When 4H-zinc sulfide(11-20) surface (P63mc, No. 186) (3.8 Å slab) is calculated with HSE06@PBE, the theoretical band gap is 4.2 eV. In the lab, bulk ZnS (4H, P63mc) shows a band gap of 3.85 eV.

We ran PBE on Al6PAs3Sb2 (P1) and found that its lattice constant a is 4.142 Å, its lattice constant b is 7.177 Å and its lattice constant c is 10.98 Å.

We ran r2SCAN on a (100)-oriented film of IrCoGeSi (approximately 14 Å thick, indexed in the unit cell of the ordered structure) and found that its theoretical band gap is 0.0 eV.

We ran PBEsol on cubic gold diantimonide(001) surface (Pa-3, No. 205) (13.3 Å slab) and found that its density of states within about 0.2 eV of the Fermi level is 0.391 states/eV per atom.

When trigonal Mg3Si2GeN6 (P31m, No. 157) is calculated with PET-OMAD-S (machine-learned potential), the bulk modulus is 149 GPa.

When trigonal MgHg3O4 (P3m1, No. 156) is calculated with PBE0 (remark: doubtful: the k-mesh, or the interpolation on it, may be too coarse), the theoretical band gap is 0.9 eV.

We ran PBE on the neutral molybdenum vacancy (V_{Mo}) in tetragonal MoWO6 (P4mm, No. 99) (periodic cell with 32 atoms) and found that its largest shift of a host atom is 1.714 Å.

We ran PBE+D3(BJ) on a nanosheet of trigonal InGaS2 (P-3m1, No. 164) (layer count 2) and found that its electron affinity is 4.4 eV.